HSE06 with spin-orbit coupling run on CdGa4Sb4S (R3m) finished: overall uniaxial spin fraction at the conduction band minimum in HSE06 = 50 %, HSE06 lowest direct band gap minus fundamental band gap, both including spin–orbit coupling = 0.00 eV, HSE06 VBM valley splitting = 0.000 meV, Rashba contribution to the spin texture at the conduction band edge (HSE06) = 100 %, Rashba character of the spin texture around the valence band maximum in HSE06 = 0.00 %